transition-state theory on rev-vdW-DF2//r²SCAN+rVV10 predicts that the reaction O-SiHCl2* + NH3 → O-SiCl2(NH2)* + H2 (co-reactant's ligand exchange; following O-H* + SiHCl3 → O-SiHCl2* + HCl; the grafted Si is bonded to one O of the surface) on (101) surface of α-cristobalite SiO<sub>2</sub> with 4.9 Q³ silanols per nm² (simulation cell of area 1.63 nm²) (remark: r2SCAN+rVV10 missed its lab check on barriers) has a log10 reaction rate (s⁻¹ per free site, from the gas, 1 Torr, 100 °C) of -7.8, a log10 reaction rate (s⁻¹ per free site, from the gas, 1 Torr, 200 °C) of -6.0, a log10 reaction rate (s⁻¹ per free site, from the gas, 1 Torr, 300 °C) of -4.8, a log10 reaction rate (s⁻¹ per free site, from the gas, 1 Torr, 400 °C) of -3.9, a log10 k for the surface reaction of the adsorbed reactant (k in s⁻¹, 100 °C) of -4.0 and a log10 k for the surface reaction of the adsorbed reactant (k in s⁻¹, 200 °C) of -0.6.